HSE06 gives K2CaCd2Te4 (C2/m) a theoretical band gap of 2.1 eV.